Within SOGGA, V2IrC (No. 160) is found to have a volume of 11.1 Å³/atom.
Pb2MgSnSe4 (No. 10) (ε_[010] = +0.75%, uniaxial) was studied in HSE06, where its volume equals 26.7 Å³/atom.
Within PBEsol, ZrAlGe (No. 189) is found to have a volume of 17.3 Å³/atom.
Within HISS+SOC, ordered Cd0.6Hg0.4S0.8Te0.2 (No. 44) (+3% isotropic strain within the (100) plane) is found to have a volume of 27.7 Å³/atom.